Calculated properties

DFT (r2SCAN) run on RbCs₂F₃ (Immm) finished: hole eff. mass (b direction) = 0.86 m0, hole effective mass along a = 11 m0, hole mass parallel to the c-axis = 21 m0